Simulation summary

At the r²SCAN level, Hf3Nb3Sn2 in R32 shows an electric field gradient V_zz at Hf of 3.99 ×10²¹ V/m², a Hf quadrupolar asymmetry parameter η_Q of 0.06, a magnitude of e²qQ/h at the Hf site of 325 MHz, a highest-frequency Hf NQR line of 69.6 MHz, an electric field gradient V_zz at Nb of 7.24 ×10²¹ V/m² and a Nb quadrupolar asymmetry parameter η_Q of 0.07. At the r²SCAN level, LaRhPdSn in P-6m2 shows an electric field gradient V_zz at Sn of 16.8 ×10²¹ V/m² and a Sn quadrupolar asymmetry parameter η_Q of 0.00.